Computed values

Q: What does r2SCAN give for AuGaO2 (#166)?
A: The mean phonon frequency is 321 cm-1, the Debye temperature of the mean phonon frequency is 617 K, the widest phonon gap is 7 cm-1, the zero point energy is 59.8 meV/atom and the isochoric specific heat at 298 K is 0.265 J/(g K).

Task: estimate the r2SCAN result for the XPS As 3d signal of CuAu-I-type Ga2SbAs (reference: arsenic, in space group 166).
Answer: binding energy from the valence band top 40.80 eV, binding energy shift -0.90 eV, initial state part of the shift -1.05 eV and screening part of the shift 0.15 eV

Task: estimate the HSE06 with spin–orbit coupling result for holes in MgZn3O4 (#8).
Answer: Seebeck coefficient at 900 K (doping 1e+18 per cm³) 820 μV/K, Seebeck coefficient at 900 K (doping 1e+19 per cm³) 622 μV/K, Seebeck coefficient at 900 K (doping 1e+20 per cm³) 425 μV/K and Seebeck coefficient at 900 K (doping 1e+21 per cm³) 233 μV/K

Task: estimate the r2SCAN result for Rb2Zr3OF12 (#166) (300 K).
Answer: frequency below which heat is carried in 100 nm grains (50%) 68 cm-1 and frequency below which heat is carried in 100 nm grains (90%) 227 cm-1

Q: What does r2SCAN give for chalcopyrite copper iron disulfide (300 K)?
A: The median free path (heat carriers) is 220 nm, the median speed (heat carriers) is 2.5 km/s and the median lifetime (heat carriers) is 85 ps.

Q: What does r2SCAN give for Ca2GeB2O7 (P-421m)?
A: The rms displacement along one axis at 0 K (Ca) is 0.046 Å, the rms displacement along one axis at 0 K (Ge) is 0.033 Å, the rms displacement along one axis at 0 K (B) is 0.052 Å and the rms displacement along one axis at 0 K (O) is 0.053 Å.

Q: What does r2SCAN give for ScInO3 (#148)?
A: The mean on site force constant (Sc) is 251 N/m, the mean on site force constant (In) is 262 N/m and the mean on site force constant (O) is 185 N/m.

Task: estimate the r2SCAN result for RbEu3F10 (#225).
Answer: mean on site force constant (Rb) 34 N/m, mean on site force constant (Eu) 255 N/m and mean on site force constant (F) 88 N/m

Task: estimate the HSE06 result for BaCuTe2O7 (Ama2).
Answer: electronic permittivity 4.00, refractive index 2.00, birefringence 0.244, reflectance below the gap 0.111 and electronic polarisability 18.5 Å³ per formula unit

Q: What does r²SCAN+U give for CoSc2IrO8 (#65)?
A: The mean phonon frequency is 363 cm-1, the Debye temperature of the mean phonon frequency is 696 K, the widest phonon gap is 0 cm-1, the zero point energy is 67.4 meV/atom and the isochoric specific heat at 298 K is 0.487 J/(g K).

Task: estimate the r2SCAN result for LaCoSi3 (#107).
Answer: highest mode slope 4.7 cm-1/GPa, highest mode Gruneisen parameter 1.61, least Gruneisen parameter of modes from 50 cm-1 1.42 and bulk modulus 120 GPa

Q: What does r2SCAN give for HfSnGe2O7 (#5)?
A: The switching barrier upper bound is 461 meV/atom, the ideal switching field upper bound is 119 MV/cm and the non-polar reference's energy above the crystal is 461 meV/atom.